Computed values

Q: What does r2SCAN+rVV10 give for initially bare anatase TiO2(001), after replacing 5.5 O per nm² by 2 Cl each (1.28 nm² cell) (remark: a rebuilt layer, which a real surface needn't reach; from a provisional projection; the starting surface has a lower form)?
A: The mean ICOHP of the intact back bonds to O before the modification (surface Ti bonded to 1 Cl of the added atoms) is -4.54 eV and the mean ICOHP of the intact back bonds to O after the modification (surface Ti bonded to 1 Cl of the added atoms) is -4.69 eV.

Task: estimate the r2SCAN+rVV10 result for initially bare MgO(100) after substitution of 5.7 O/nm² by S (surface area of 1.41 nm² per cell) (remark: a rebuilt layer, which a real surface needn't reach; from a provisional projection).
Answer: mean ICOHP of the intact back bonds to O before the modification (surface Mg bonded to 1 S of the added atoms) -1.37 eV and mean ICOHP of the intact back bonds to O after the modification (surface Mg bonded to 1 S of the added atoms) -1.37 eV